First-principles data

crystal	theory	remark	valence offset (film less substrate) [eV]	conduction offset (film less substrate) [eV]
Fm-3m SrF2(111)/R-3m TlBiS2(0001) heterointerface	r2SCAN+rVV10 with HSE06 band edges	-	-5.32	3.35
P41212 SiO2(101)/I41/amd LuPO4(110) heterointerface	r2SCAN+rVV10 with HSE06 band edges	-	-0.0274	-0.762
I41/amd TiO2(112)/C2221 Y3TaO7(010) heterointerface, lattice match 2	r2SCAN+rVV10 with HSE06 band edges	-	-1.07	-2.54
P63mc BeO(10-10)/P4mm BaTiO3(210) heterointerface	r2SCAN+rVV10 with HSE06 band edges	-	-1.46	4.85
Fm-3m KCl(100)/Imma Zn2SnO4(001) [spinel (100)] heterointerface	r2SCAN+rVV10 with HSE06 band edges	-	-1.36	2.42
Ima2 Ba2In2O5(100)/I-42d CdGeAs2(101) heterointerface	r2SCAN+rVV10 with HSE06 band edges	-	-0.709	1.02
P63mc AlN(10-10) on I41/amd TbVO4(110)	r2SCAN+rVV10 with HSE06 band edges	4f levels left out	2.25	3.44
Fm-3m NiO(100)/P63/mmc CuAlO2(10-10) heterointerface	r2SCAN+rVV10 with HSE06 band edges	-	0.565	1.69